DFT results

Task: estimate the r2SCAN+rVV10 result for Ga₂GeCl₈ [No. 12].
Answer: n(Ga 4s) per atom summed over filled states 0.9, Ga 4s-band center vs. VBM (occupied states) -8.37 eV, n(Ga 4p) per atom summed over filled states 1.5, n(Ge 4s) per atom summed over filled states 2.0, Ge 4s-band center vs. VBM (occupied states) -5.51 eV and n(Ge 4p) per atom summed over filled states 1.4

Q: What does r2SCAN+rVV10 give for Rb₂LiNbS₄ [No. 70]?
A: The n(Rb 4p) per atom summed over filled states is 6.0, the Rb 4p-band center vs. VBM (occupied states) is -10.19 eV, the n(Nb 4d) per atom summed over filled states is 3.9, the n(S 3p) per atom summed over filled states is 4.8 and the S 3p-band center vs. VBM (occupied states) is -1.60 eV.

Q: What does r2SCAN+rVV10 give for InBi [F-43m]?
A: The n(In 5s) per atom summed over filled states is 1.2, the EF-referenced center of mass of the occupied In 5s partial DOS is -5.61 eV, the n(In 5p) per atom summed over filled states is 1.8, the n(Bi 6s) per atom summed over filled states is 1.6, the EF-referenced center of mass of the occupied Bi 6s partial DOS is -11.01 eV and the n(Bi 6p) per atom summed over filled states is 3.4.

Q: What does r2SCAN+rVV10 give for C₆H₄N₂O₂S₃ [No. 14]?
A: The n(C 2p) per atom summed over filled states is 2.8, the C 2p-band center vs. VBM (occupied states) is -4.47 eV, the n(H 1s) per atom summed over filled states is 0.7, the H 1s-band center vs. VBM (occupied states) is -6.13 eV, the n(O 2p) per atom summed over filled states is 4.8 and the O 2p-band center vs. VBM (occupied states) is -3.24 eV.

Task: estimate the DFT-r2SCAN result for CuAuZn [No. 107].
Answer: n(Cu 3d) per atom summed over filled states 9.8, EF-referenced center of mass of the occupied Cu 3d partial DOS -2.94 eV, n(Au 5d) per atom summed over filled states 9.8, EF-referenced center of mass of the occupied Au 5d partial DOS -5.04 eV, n(Zn 3d) per atom summed over filled states 10 and EF-referenced center of mass of the occupied Zn 3d partial DOS -7.77 eV

Q: What does r2SCAN+rVV10 give for tin monosulfide (SnS) [No. 2]?
A: The n(Sn 5s) per atom summed over filled states is 1.8, the Sn 5s-band center vs. VBM (occupied states) is -5.67 eV, the n(Sn 5p) per atom summed over filled states is 1.8, the n(S 3p) per atom summed over filled states is 4.6 and the S 3p-band center vs. VBM (occupied states) is -3.13 eV.

Q: What does DFT-r2SCAN give for RbCrVS₃ [No. 11]?
A: The n(S 3p) per atom summed over filled states is 4.8 and the S 3p-band center vs. VBM (occupied states) is -3.80 eV.

Q: What does DFT-r2SCAN give for BaEu(OH)2Cl2 [P3m1]?
A: The n(O 2p) per atom summed over filled states is 5.0, the O 2p-band center vs. VBM (occupied states) is -6.04 eV, the n(H 1s) per atom summed over filled states is 0.3, the H 1s-band center vs. VBM (occupied states) is -8.77 eV, the n(Cl 3p) per atom summed over filled states is 5.6 and the Cl 3p-band center vs. VBM (occupied states) is -5.92 eV.

Task: estimate the DFT-r2SCAN result for Cs₃K₂NpO₆ [No. 12].
Answer: n(Np 5f) per atom summed over filled states 3.5, Np 5f-band center vs. VBM (occupied states) -1.58 eV, n(O 2p) per atom summed over filled states 4.8 and O 2p-band center vs. VBM (occupied states) -1.41 eV

Task: estimate the DFT-r2SCAN result for spinel CuCr₂Se₄.
Answer: n(Cu 3d) per atom summed over filled states 9.6, EF-referenced center of mass of the occupied Cu 3d partial DOS -2.26 eV, n(Cr 3d) per atom summed over filled states 4.8, EF-referenced center of mass of the occupied Cr 3d partial DOS -2.13 eV, n(Se 4p) per atom summed over filled states 4.6 and EF-referenced center of mass of the occupied Se 4p partial DOS -3.08 eV

Q: What does DFT-r2SCAN give for Sr₄Pt [No. 221]?
A: The n(Pt 5d) per atom summed over filled states is 9.6 and the EF-referenced center of mass of the occupied Pt 5d partial DOS is -2.83 eV.

Task: estimate the DFT-r2SCAN result for Ni₁₂SnSb₃ [No. 123].
Answer: n(Sb 5s) per atom summed over filled states 1.6, EF-referenced center of mass of the occupied Sb 5s partial DOS -11.13 eV, n(Sb 5p) per atom summed over filled states 3.5 and EF-referenced center of mass of the occupied Sb 5p partial DOS -5.53 eV

Q: What does DFT-r2SCAN give for Tl₂Hg(SeO₃)₂ [No. 166]?
A: The n(Tl 6s) per atom summed over filled states is 1.8, the Tl 6s-band center vs. VBM (occupied states) is -2.96 eV, the n(Tl 6p) per atom summed over filled states is 0.6, the Tl 6p-band center vs. VBM (occupied states) is -3.31 eV, the n(Hg 5d) per atom summed over filled states is 9.9 and the Hg 5d-band center vs. VBM (occupied states) is -4.96 eV.

Task: estimate the DFT-r2SCAN result for Li2SrTiO4 [P3121].
Answer: n(Ti 3d) per atom summed over filled states 2.1, Ti 3d-band center vs. VBM (occupied states) -1.81 eV, n(O 2p) per atom summed over filled states 5.1 and O 2p-band center vs. VBM (occupied states) -1.15 eV

Q: What does DFT-r2SCAN give for Nb₁₄MoIn [No. 123]?
A: The n(Nb 4d) per atom summed over filled states is 4.2, the EF-referenced center of mass of the occupied Nb 4d partial DOS is -1.79 eV, the n(Mo 4d) per atom summed over filled states is 5.2, the EF-referenced center of mass of the occupied Mo 4d partial DOS is -2.04 eV, the n(In 5s) per atom summed over filled states is 1.0 and the EF-referenced center of mass of the occupied In 5s partial DOS is -6.75 eV.

Task: estimate the DFT-r2SCAN result for ZrNiIn [Pmma].
Answer: n(In 5p) per atom summed over filled states 2.4 and EF-referenced center of mass of the occupied In 5p partial DOS -2.99 eV

Task: estimate the DFT-r2SCAN result for Y₃In₂Al₂ [No. 12].
Answer: n(Al 3p) per atom summed over filled states 2.2 and EF-referenced center of mass of the occupied Al 3p partial DOS -2.68 eV

Task: estimate the DFT-r2SCAN result for ThFe5P3 [Pnma].
Answer: n(P 3p) per atom summed over filled states 3.8 and EF-referenced center of mass of the occupied P 3p partial DOS -4.90 eV

Q: What does DFT-r2SCAN give for Ba₃Zn₂Sn₂ [No. 12]?
A: The n(Ba 5p) per atom summed over filled states is 6.0, the EF-referenced center of mass of the occupied Ba 5p partial DOS is -14.08 eV, the n(Zn 3d) per atom summed over filled states is 10, the EF-referenced center of mass of the occupied Zn 3d partial DOS is -7.41 eV, the n(Sn 5s) per atom summed over filled states is 1.7 and the EF-referenced center of mass of the occupied Sn 5s partial DOS is -6.89 eV.

Task: estimate the r2SCAN+rVV10 result for Y₆As₃TeSe₂ [No. 12].
Answer: n(Y 4d) per atom summed over filled states 2.1, n(As 4s) per atom summed over filled states 1.5, EF-referenced center of mass of the occupied As 4s partial DOS -11.49 eV, n(As 4p) per atom summed over filled states 3.9, EF-referenced center of mass of the occupied As 4p partial DOS -3.38 eV and n(Te 5s) per atom summed over filled states 1.6

Task: estimate the DFT-r2SCAN result for dysprosium niobate (DyNbO₄) [No. 15].
Answer: n(Dy 5d) per atom summed over filled states 1.1, Dy 5d-band center vs. VBM (occupied states) -2.91 eV, n(Nb 4d) per atom summed over filled states 2.6, Nb 4d-band center vs. VBM (occupied states) -3.43 eV, n(O 2p) per atom summed over filled states 4.8 and O 2p-band center vs. VBM (occupied states) -2.12 eV

Q: What does DFT-r2SCAN give for BaRh₂GaAs [No. 107]?
A: The n(Ga 4p) per atom summed over filled states is 2.2, the EF-referenced center of mass of the occupied Ga 4p partial DOS is -2.73 eV, the n(As 4s) per atom summed over filled states is 1.6, the EF-referenced center of mass of the occupied As 4s partial DOS is -11.78 eV, the n(As 4p) per atom summed over filled states is 3.7 and the EF-referenced center of mass of the occupied As 4p partial DOS is -4.05 eV.

Q: What does DFT-r2SCAN give for Sc₃TiZn₄ [No. 123]?
A: The n(Sc 3d) per atom summed over filled states is 2.2, the EF-referenced center of mass of the occupied Sc 3d partial DOS is -1.59 eV, the n(Ti 3d) per atom summed over filled states is 3.2, the EF-referenced center of mass of the occupied Ti 3d partial DOS is -1.33 eV, the n(Zn 3d) per atom summed over filled states is 9.9 and the EF-referenced center of mass of the occupied Zn 3d partial DOS is -7.26 eV.

Q: What does DFT-r2SCAN give for Rh₂TiGa [No. 225]?
A: The n(Ga 4p) per atom summed over filled states is 2.4 and the EF-referenced center of mass of the occupied Ga 4p partial DOS is -4.30 eV.